Simulation summary

1. α-quartz SiO2: DFT-PBE computed band gap Eg 5.9 eV; vs observed: band gap 8.9 eV (hexagonal, direct)